formula; symmetry; case; method; result
Sc2AlN3; P-3m1, No. 164; C atom occupying a N lattice site (next to 3 Al and 3 Sc), on 1 of 12 sublattice sites; GGA-PBEsol; "cell length a 3.092 angstrom; unit-cell parameter c 7.501 angstrom; average nearest-neighbor distance at the 6-coordinate dopant site 2.171 angstrom; change in average atomic volume 1.099 %"
Rb2K2OBr2; Imm2, No. 44; Ba atom occupying a K lattice site (6-fold site), Ba doping level: 10%; GGA-PBE; "cell length a 5.313 angstrom; b lattice parameter 5.580 angstrom; unit-cell parameter c 17.24 angstrom; change in average atomic volume 2.446 %"